First-principles data

crystal  symmetry  theory  result
BaCa2Sb2  P-3m1  r²SCAN+rVV10  theoretical density 3.98 g/cm³; decomposition energy ΔEd (compound minus competing phases) -34 meV/atom; cohesive energy (E_coh) 3.73 eV atom⁻¹
K3AuSn4  Pmmn  r2SCAN meta-GGA  theoretical density 4.41 g/cm³; decomposition energy ΔEd (compound minus competing phases) -41 meV/atom; cohesive energy (E_coh) 2.74 eV atom⁻¹
BaPt3Si  P4mm  r2SCAN meta-GGA  theoretical density 12.63 g/cm³; decomposition energy ΔEd (compound minus competing phases) 21 meV/atom; cohesive energy (E_coh) 5.65 eV atom⁻¹; D(EF) 0.19 per eV per atom
pyrochlore Y2Hf2O7  Fd-3m  r2SCAN meta-GGA  theoretical density 7.51 g/cm³; decomposition energy ΔEd (compound minus competing phases) 33 meV/atom; cohesive energy (E_coh) 7.56 eV atom⁻¹
La2TcN3  Immm  r2SCAN meta-GGA  theoretical density 7.42 g/cm³; decomposition energy ΔEd (compound minus competing phases) 17 meV/atom; cohesive energy (E_coh) 5.94 eV atom⁻¹; D(EF) 0.19 per eV per atom
SrRuO4  I4_1/a  r2SCAN meta-GGA  theoretical density 4.80 g/cm³; decomposition energy ΔEd (compound minus competing phases) -2 meV/atom; cohesive energy (E_coh) 5.05 eV atom⁻¹
Fe4Ni5  I4/mmm  r2SCAN meta-GGA  theoretical density 8.53 g/cm³; decomposition energy ΔEd (compound minus competing phases) 30 meV/atom; cohesive energy (E_coh) 4.74 eV atom⁻¹; D(EF) 0.98 per eV per atom
MnPdAs  Pnma  r2SCAN meta-GGA  theoretical density 8.16 g/cm³; decomposition energy ΔEd (compound minus competing phases) 30 meV/atom; cohesive energy (E_coh) 3.83 eV atom⁻¹; D(EF) 0.25 per eV per atom
Rb2LiRuH6  P-3m1  r2SCAN meta-GGA  theoretical density 3.04 g/cm³; decomposition energy ΔEd (compound minus competing phases) 65 meV/atom; cohesive energy (E_coh) 2.63 eV atom⁻¹
AgMg2AlSe4  I-42m  r2SCAN meta-GGA  theoretical density 4.07 g/cm³; decomposition energy ΔEd (compound minus competing phases) -1 meV/atom; cohesive energy (E_coh) 3.61 eV atom⁻¹
BaRuO4  P21/c  r2SCAN meta-GGA  theoretical density 4.85 g/cm³; decomposition energy ΔEd (compound minus competing phases) 2 meV/atom; cohesive energy (E_coh) 5.09 eV atom⁻¹
CoZnGa  Pmmm  r2SCAN meta-GGA  theoretical density 7.31 g/cm³; decomposition energy ΔEd (compound minus competing phases) 0 meV/atom; cohesive energy (E_coh) 3.16 eV atom⁻¹; D(EF) 0.25 per eV per atom